With r2SCAN, we obtain for the (010) surface plane of YScInN3 (Pmmn) (7.1 Å thick film) a theoretical smallest direct gap of 1.829 eV.